Computed values

According to DD-PBE0 on HSE06 geometries, B on Ga's site next to Zn on Ga's site in wurtzite GaN [P63mc] (charge 0, spin 1/2, about C1 symmetry, nucleus: Ga with 4 N at 1.89 to 1.95 Å, 1.94 Å from the atom with the most spin) has a quadrupole coupling eQVzz/h of ⁶⁹Ga of -19.1 MHz and a net spin on the atom (in its Voronoi cell) of -0.004 electrons.